First-principles data

CH3CCH adsorbed on Si-terminated Mo5Si3(110) | detailed balance with unit sticking on optB88-vdW//rev-vdW-DF2 (remark: the same calculation in rev-vdW-DF2 missed its lab check on binding energies) | log10 of the desorption rate constant in s⁻¹ at 200 °C: -9.0 | log10 of the desorption rate constant in s⁻¹ at 300 °C: -4.3 | log10 of the desorption rate constant in s⁻¹ at 400 °C: -1.1
HBr* on Mo(110) | detailed balance with unit sticking on r2SCAN+rVV10//rev-vdW-DF2 (remark: the same calculation in rev-vdW-DF2 missed its lab check on binding energies) | log10 of the desorption rate constant in s⁻¹ at 200 °C: 9.0 | log10 of the desorption rate constant in s⁻¹ at 300 °C: 9.9 | log10 of the desorption rate constant in s⁻¹ at 400 °C: 10.6
Si(CH3)3(OC(CH3)(CHC(CH3)(O))) on a (0001)-oriented ruthenium surface | detailed balance with unit sticking on optB88-vdW//rev-vdW-DF2 (remark: the same calculation in rev-vdW-DF2 missed its lab check on binding energies) | log10 of the desorption rate constant in s⁻¹ at 200 °C: -6.3 | log10 of the desorption rate constant in s⁻¹ at 300 °C: -1.6 | log10 of the desorption rate constant in s⁻¹ at 400 °C: 1.7
CH3CH2CH2N(CH3)CH3/θ-CuAl2(001) (Al-terminated) | detailed balance with unit sticking on optB88-vdW//rev-vdW-DF2 (remark: the same calculation in rev-vdW-DF2 missed its lab check on binding energies) | log10 of the desorption rate constant in s⁻¹ at 200 °C: 6.6 | log10 of the desorption rate constant in s⁻¹ at 300 °C: 8.5 | log10 of the desorption rate constant in s⁻¹ at 400 °C: 9.8
H2O adsorbed on Al/Sc-terminated Al3Sc(111) | detailed balance with unit sticking on RPBE//rev-vdW-DF2 (remark: the same calculation in rev-vdW-DF2 missed its lab check on binding energies) | log10 of the desorption rate constant in s⁻¹ at 200 °C: 10.9 | log10 of the desorption rate constant in s⁻¹ at 300 °C: 11.4 | log10 of the desorption rate constant in s⁻¹ at 400 °C: 11.8
adsorbed CH3Cl on Al-terminated Al3Ta(110) | detailed balance with unit sticking on optB88-vdW//rev-vdW-DF2 (remark: the same calculation in rev-vdW-DF2 missed its lab check on binding energies) | log10 of the desorption rate constant in s⁻¹ at 200 °C: 11.0 | log10 of the desorption rate constant in s⁻¹ at 300 °C: 11.5 | log10 of the desorption rate constant in s⁻¹ at 400 °C: 11.9
C2H2* on Ir(211) | detailed balance with unit sticking on rev-vdW-DF2 (remark: this method missed its lab check on binding energies) | log10 of the desorption rate constant in s⁻¹ at 200 °C: -18.4 | log10 of the desorption rate constant in s⁻¹ at 300 °C: -12.2 | log10 of the desorption rate constant in s⁻¹ at 400 °C: -7.8
atomic F adsorbed on Ni-terminated δ-Ni2Si(100) (axes b < a < c) | detailed balance with unit sticking on rev-vdW-DF2 (remark: this method missed its lab check on binding energies) | log10 of the desorption rate constant in s⁻¹ at 200 °C: -35.3 | log10 of the desorption rate constant in s⁻¹ at 300 °C: -26.7 | log10 of the desorption rate constant in s⁻¹ at 400 °C: -20.6
Al(C2H5)Cl2 adsorbed on Al-terminated Al3Ti(110) | detailed balance with unit sticking on RPBE//rev-vdW-DF2 (remark: the same calculation in rev-vdW-DF2 missed its lab check on binding energies) | log10 of the desorption rate constant in s⁻¹ at 200 °C: 9.0 | log10 of the desorption rate constant in s⁻¹ at 300 °C: 10.5 | log10 of the desorption rate constant in s⁻¹ at 400 °C: 11.5
MoH2Cp2 adsorbed on Si-terminated Mo3Si(110) | detailed balance with unit sticking on r2SCAN+rVV10//rev-vdW-DF2 (remark: the same calculation in rev-vdW-DF2 missed its lab check on binding energies) | log10 of the desorption rate constant in s⁻¹ at 200 °C: 2.3 | log10 of the desorption rate constant in s⁻¹ at 300 °C: 5.0 | log10 of the desorption rate constant in s⁻¹ at 400 °C: 6.8
NH3 adsorbate on the silicon-terminated (112) face of tetragonal-phase MoSi2 | detailed balance with unit sticking on optB88-vdW//rev-vdW-DF2 (remark: the same calculation in rev-vdW-DF2 missed its lab check on binding energies) | log10 of the desorption rate constant in s⁻¹ at 200 °C: 6.8 | log10 of the desorption rate constant in s⁻¹ at 300 °C: 8.2 | log10 of the desorption rate constant in s⁻¹ at 400 °C: 9.2
Al(N(CH3)2)F2* on Al-terminated γ-TiAl(110) | detailed balance with unit sticking on rev-vdW-DF2 (remark: this method missed its lab check on binding energies) | log10 of the desorption rate constant in s⁻¹ at 200 °C: -7.8 | log10 of the desorption rate constant in s⁻¹ at 300 °C: -3.3 | log10 of the desorption rate constant in s⁻¹ at 400 °C: -0.2
CH3C(O)CHCCH2 adsorbed on Si-terminated IrSi(011) (axes b < a < c) | detailed balance with unit sticking on r2SCAN+rVV10//rev-vdW-DF2 (remark: the same calculation in rev-vdW-DF2 missed its lab check on binding energies) | log10 of the desorption rate constant in s⁻¹ at 200 °C: -14.4 | log10 of the desorption rate constant in s⁻¹ at 300 °C: -8.4 | log10 of the desorption rate constant in s⁻¹ at 400 °C: -4.2
CH2CCH2 adsorbed on RhSi(011) (MnP type, b < a < c setting) with Si termination | detailed balance with unit sticking on RPBE//rev-vdW-DF2 (remark: the same calculation in rev-vdW-DF2 missed its lab check on binding energies) | log10 of the desorption rate constant in s⁻¹ at 200 °C: 9.0 | log10 of the desorption rate constant in s⁻¹ at 300 °C: 10.6 | log10 of the desorption rate constant in s⁻¹ at 400 °C: 11.7
atomic I adsorbed on Si-terminated C49-TiSi2(021) (axes a < c < b) | detailed balance with unit sticking on rev-vdW-DF2 (remark: this method missed its lab check on binding energies) | log10 of the desorption rate constant in s⁻¹ at 200 °C: -15.5 | log10 of the desorption rate constant in s⁻¹ at 300 °C: -10.3 | log10 of the desorption rate constant in s⁻¹ at 400 °C: -6.7
H2* on Al/Ir-terminated IrAl(110) | detailed balance with unit sticking on optB88-vdW//rev-vdW-DF2 (remark: the same calculation in rev-vdW-DF2 missed its lab check on binding energies) | log10 of the desorption rate constant in s⁻¹ at 200 °C: 11.5 | log10 of the desorption rate constant in s⁻¹ at 300 °C: 11.5 | log10 of the desorption rate constant in s⁻¹ at 400 °C: 11.4
cyclo[CH(SiH3)CHCHCHCH] adsorbed on Ni/Si-terminated NiSi(111) | detailed balance with unit sticking on r2SCAN+rVV10//rev-vdW-DF2 (remark: the same calculation in rev-vdW-DF2 missed its lab check on binding energies) | log10 of the desorption rate constant in s⁻¹ at 200 °C: -2.7 | log10 of the desorption rate constant in s⁻¹ at 300 °C: 1.1 | log10 of the desorption rate constant in s⁻¹ at 400 °C: 3.7
Al(C2H5)Cl2* on Al/Co-terminated CoAl(110) | detailed balance with unit sticking on optB88-vdW//rev-vdW-DF2 (remark: the same calculation in rev-vdW-DF2 missed its lab check on binding energies; some starts fell apart, so it may be short-lived) | log10 of the desorption rate constant in s⁻¹ at 200 °C: -2.0 | log10 of the desorption rate constant in s⁻¹ at 300 °C: 1.3 | log10 of the desorption rate constant in s⁻¹ at 400 °C: 3.6
vtms adsorbed on Cu(111), vtms: vinyltrimethylsilane, SiC5H12 | detailed balance with unit sticking on optB88-vdW//rev-vdW-DF2 (remark: the same calculation in rev-vdW-DF2 missed its lab check on binding energies) | log10 of the desorption rate constant in s⁻¹ at 200 °C: 10.7 | log10 of the desorption rate constant in s⁻¹ at 300 °C: 11.8 | log10 of the desorption rate constant in s⁻¹ at 400 °C: 12.6
N2 adsorbed on Ru/Si-terminated CsCl-type RuSi(110) | detailed balance with unit sticking on r2SCAN+rVV10//rev-vdW-DF2 (remark: the same calculation in rev-vdW-DF2 missed its lab check on binding energies) | log10 of the desorption rate constant in s⁻¹ at 200 °C: 9.7 | log10 of the desorption rate constant in s⁻¹ at 300 °C: 10.6 | log10 of the desorption rate constant in s⁻¹ at 400 °C: 11.2
PH3* on the Mo/N-terminated β-Mo2N(001) surface | detailed balance with unit sticking on optB88-vdW//rev-vdW-DF2 (remark: the same calculation in rev-vdW-DF2 missed its lab check on binding energies) | log10 of the desorption rate constant in s⁻¹ at 200 °C: 2.8 | log10 of the desorption rate constant in s⁻¹ at 300 °C: 4.9 | log10 of the desorption rate constant in s⁻¹ at 400 °C: 6.4
CO adsorbed on Co/Si-terminated CoSi2(110) | detailed balance with unit sticking on RPBE//rev-vdW-DF2 (remark: the same calculation in rev-vdW-DF2 missed its lab check on binding energies) | log10 of the desorption rate constant in s⁻¹ at 200 °C: 1.7 | log10 of the desorption rate constant in s⁻¹ at 300 °C: 4.1 | log10 of the desorption rate constant in s⁻¹ at 400 °C: 5.8
SiH3Cl* on Co/Si-terminated CoSi(100) | detailed balance with unit sticking on RPBE//rev-vdW-DF2 (remark: the same calculation in rev-vdW-DF2 missed its lab check on binding energies) | log10 of the desorption rate constant in s⁻¹ at 200 °C: 9.3 | log10 of the desorption rate constant in s⁻¹ at 300 °C: 10.5 | log10 of the desorption rate constant in s⁻¹ at 400 °C: 11.4
WO2I2 adsorbed on W(110) | detailed balance with unit sticking on RPBE//rev-vdW-DF2 (remark: the same calculation in rev-vdW-DF2 missed its lab check on binding energies; some starts fell apart, so it may be short-lived) | log10 of the desorption rate constant in s⁻¹ at 200 °C: -17.9 | log10 of the desorption rate constant in s⁻¹ at 300 °C: -11.6 | log10 of the desorption rate constant in s⁻¹ at 400 °C: -7.2
CpH(ads) on Rh(111) | detailed balance with unit sticking on optB88-vdW//rev-vdW-DF2 (remark: the same calculation in rev-vdW-DF2 missed its lab check on binding energies) | log10 of the desorption rate constant in s⁻¹ at 200 °C: -4.9 | log10 of the desorption rate constant in s⁻¹ at 300 °C: -1.0 | log10 of the desorption rate constant in s⁻¹ at 400 °C: 1.8